F substituting for O (next to 1 Si and 2 Sn) in Sn3SiO8 (Cmmm) (1 in 16) was studied in revPBE+D3(BJ) (remark: doubtful: it includes the strain energy of another functional's geometry), where its energy of substitution equals 0.4 eV.